According to scalar-relativistic Hartree-Fock, an isolated Cu⁰–Pd⁰ atom pair (lowest electronic state found, unrestricted calculation) (remark: unlike r2SCAN's) has a number of unpaired electrons (nα − nβ) at r = 0.45 Å of 3.
According to scalar-relativistic MP2, an isolated pair of neutral Cu and Re atoms (lowest electronic state found, spin-unrestricted) (remark: less sure, as one determinant describes the pair poorly; unlike r2SCAN's) has a number of unpaired electrons (nα − nβ) at r = 1.1 Å of 4.
According to scalar-relativistic LDA, an isolated Be⁰–C⁰ atom pair (lowest electronic state found, unrestricted calculation) (remark: unlike r2SCAN's) has a number of unpaired electrons (nα − nβ) at r = 1.4 Å of 2.
At the scalar-relativistic r2SCAN level, an isolated pair of neutral Rb and Hf atoms (lowest electronic state found, spin-unrestricted) shows a number of unpaired electrons (nα − nβ) at r = 2.4 Å of 3, a number of unpaired electrons (nα − nβ) at r = 2.6 Å of 3, a number of unpaired electrons (nα − nβ) at r = 2.8 Å of 3 and a number of unpaired electrons (nα − nβ) at r = 3 Å of 3.
According to scalar-relativistic r2SCAN, an isolated S⁰–Xe⁰ atom pair (lowest electronic state found, unrestricted calculation) has a number of unpaired electrons (nα − nβ) at r = 0.7 Å of 4, a number of unpaired electrons (nα − nβ) at r = 0.8 Å of 4, a number of unpaired electrons (nα − nβ) at r = 0.9 Å of 4, a number of unpaired electrons (nα − nβ) at r = 1 Å of 0.00, a number of unpaired electrons (nα − nβ) at r = 1.1 Å of 0.00 and a number of unpaired electrons (nα − nβ) at r = 1.2 Å of 0.00.
According to scalar-relativistic PBE0, an isolated Pd⁰–Pb⁰ atom pair (lowest electronic state found, unrestricted calculation) (remark: unlike r2SCAN's) has a number of unpaired electrons (nα − nβ) at r = 0.6 Å of 2.
According to scalar-relativistic r2SCAN, an isolated pair of neutral Ni and Rh atoms (lowest electronic state found, spin-unrestricted) has a number of unpaired electrons (nα − nβ) at r = 1.3 Å of 1, a number of unpaired electrons (nα − nβ) at r = 1.4 Å of 1, a number of unpaired electrons (nα − nβ) at r = 1.5 Å of 3, a number of unpaired electrons (nα − nβ) at r = 1.6 Å of 3, a number of unpaired electrons (nα − nβ) at r = 1.8 Å of 3 and a number of unpaired electrons (nα − nβ) at r = 2 Å of 3.
According to scalar-relativistic Hartree-Fock, an isolated Cr⁰–Ag⁰ atom pair (lowest electronic state found, unrestricted calculation) (remark: unlike r2SCAN's) has a number of unpaired electrons (nα − nβ) at r = 0.25 Å of 3 and a number of unpaired electrons (nα − nβ) at r = 0.6 Å of 3.
According to scalar-relativistic MP2, an isolated Ge⁰–Ba⁰ atom pair (lowest electronic state found, unrestricted calculation) (remark: unlike r2SCAN's) has a number of unpaired electrons (nα − nβ) at r = 0.45 Å of 2, a number of unpaired electrons (nα − nβ) at r = 2.4 Å of 0.00 and a number of unpaired electrons (nα − nβ) at r = 2.6 Å of 4.
According to scalar-relativistic r2SCAN, an isolated Sr⁰–Bi⁰ atom pair (lowest electronic state found, unrestricted calculation) has a number of unpaired electrons (nα − nβ) at r = 0.9 Å of 1, a number of unpaired electrons (nα − nβ) at r = 1 Å of 1, a number of unpaired electrons (nα − nβ) at r = 1.1 Å of 1, a number of unpaired electrons (nα − nβ) at r = 1.2 Å of 1, a number of unpaired electrons (nα − nβ) at r = 1.3 Å of 1 and a number of unpaired electrons (nα − nβ) at r = 1.4 Å of 1.
At the scalar-relativistic LDA level, an isolated Fe⁰–In⁰ atom pair (lowest electronic state found, unrestricted calculation) (remark: unlike r2SCAN's) shows a number of unpaired electrons (nα − nβ) at r = 1.1 Å of 1.
According to scalar-relativistic r2SCAN, an isolated pair of neutral Al and Kr atoms (lowest electronic state found, spin-unrestricted) has a number of unpaired electrons (nα − nβ) at r = 1.8 Å of 1, a number of unpaired electrons (nα − nβ) at r = 2 Å of 1, a number of unpaired electrons (nα − nβ) at r = 2.2 Å of 1, a number of unpaired electrons (nα − nβ) at r = 2.4 Å of 1, a number of unpaired electrons (nα − nβ) at r = 2.6 Å of 1 and a number of unpaired electrons (nα − nβ) at r = 2.8 Å of 1.
At the scalar-relativistic r2SCAN level, an isolated Be⁰–Ca⁰ atom pair (lowest electronic state found, unrestricted calculation) (remark: spin-contaminated, so the true ground state's may differ) shows a number of unpaired electrons (nα − nβ) at r = 1.5 Å of 2 and a number of unpaired electrons (nα − nβ) at r = 2.8 Å of 0.00.
At the scalar-relativistic r2SCAN level, an isolated Y⁰–Hf⁰ atom pair (lowest electronic state found, unrestricted calculation) shows a number of unpaired electrons (nα − nβ) at r = 1.4 Å of 3, a number of unpaired electrons (nα − nβ) at r = 1.5 Å of 3, a number of unpaired electrons (nα − nβ) at r = 1.6 Å of 3, a number of unpaired electrons (nα − nβ) at r = 1.8 Å of 1, a number of unpaired electrons (nα − nβ) at r = 2 Å of 1 and a number of unpaired electrons (nα − nβ) at r = 2.2 Å of 1.
At the scalar-relativistic MP2 level, an isolated pair of neutral In and W atoms (lowest electronic state found, spin-unrestricted) (remark: unlike r2SCAN's) shows a number of unpaired electrons (nα − nβ) at r = 2 Å of 1.
At the scalar-relativistic PBE0 level, an isolated Br⁰–Rh⁰ atom pair (lowest electronic state found, unrestricted calculation) (remark: unlike r2SCAN's) shows a number of unpaired electrons (nα − nβ) at r = 0.3 Å of 2.